Calculated properties

Tl₈Ru₈O₂₇ [C2, monoclinic]
functional: r²SCAN+U
density: 9.03 g/cm³
energy above competing phases: 20 meV/atom

Ba₃Sc₂O₅F₂ [I4/mmm, tetragonal]
functional: r2SCAN meta-GGA
density: 5.39 g/cm³
energy above competing phases: -14 meV/atom
cohesive energy: 6.17 eV/atom

B3Se2S [P-3m1]
functional: r²SCAN+rVV10
density: 4.00 g/cm³
energy above competing phases: 36 meV/atom
cohesive energy: 4.85 eV/atom

Y₂Pd [Pnma, orthorhombic]
functional: r2SCAN meta-GGA
density: 6.16 g/cm³
energy above competing phases: 5 meV/atom
cohesive energy: 4.74 eV/atom
states at Fermi level: 1.07 per eV per atom

Y₂MgBe₂Si₂O₁₀ [P2₁, monoclinic]
functional: r2SCAN meta-GGA
density: 3.90 g/cm³
energy above competing phases: 107 meV/atom
cohesive energy: 6.50 eV/atom

Ti6IrSnO [Pmn21]
functional: DFT (PBEsol)
density: 7.66 g/cm³
energy above competing phases: 83 meV/atom
states at Fermi level: 0.88 per eV per atom

KBa2CoN3 [P21/m]
functional: r2SCAN meta-GGA
density: 4.47 g/cm³
cohesive energy: 3.86 eV/atom
states at Fermi level: 0.178 per eV per atom

RbY₂₁Ni₁₄Si₁₄Cl₁₄ [P6̄, hexagonal]
functional: r²SCAN+rVV10
density: 4.10 g/cm³
energy above competing phases: -37 meV/atom
cohesive energy: 5.27 eV/atom
states at Fermi level: 0.47 per eV per atom

CaYAgHgO4 [P2/m]
functional: r2SCAN meta-GGA
density: 6.23 g/cm³
cohesive energy: 4.81 eV/atom

RbHf₁₂B₁₆Bi₇ [P3m1, trigonal]
functional: r²SCAN+rVV10
density: 10.65 g/cm³
cohesive energy: 6.32 eV/atom
states at Fermi level: 0.18 per eV per atom

Y₈HfN₈F₂ [R3̄m, rhombohedral]
functional: r²SCAN+rVV10
density: 6.50 g/cm³
energy above competing phases: 22 meV/atom
cohesive energy: 6.64 eV/atom
states at Fermi level: 0.15 per eV per atom

LaBO₃ [R3̄c, rhombohedral]
functional: r2SCAN meta-GGA
density: 4.69 g/cm³
energy above competing phases: 67 meV/atom
cohesive energy: 7.00 eV/atom
experimental value: LaBO3 (high-temperature monoclinic, P21/m): density 5.06 g/cm³ (directly measured density)

wurtzite GaAs
functional: r2SCAN meta-GGA
density: 5.27 g/cm³
energy above competing phases: 11 meV/atom
cohesive energy: 3.29 eV/atom
experimental value: GaAs (F-43m): density 5.32 g/cm³ (semi-insulating), cohesive energy 3.26 eV per atom (printed per chemical bond, four bonds per atom pair)

Li₁₅MnO₇N [Pm, monoclinic]
functional: r2SCAN meta-GGA
density: 2.41 g/cm³
energy above competing phases: 161 meV/atom
cohesive energy: 3.80 eV/atom

Li₂Mg₃Al₂Te₂Se₅ [P3̄m1, trigonal]
functional: r²SCAN+rVV10
density: 3.96 g/cm³
energy above competing phases: 82 meV/atom
cohesive energy: 3.62 eV/atom

Bi₂Mo₅O₁₈ [C2, monoclinic]
functional: r²SCAN+rVV10
density: 5.09 g/cm³
energy above competing phases: 83 meV/atom
cohesive energy: 5.34 eV/atom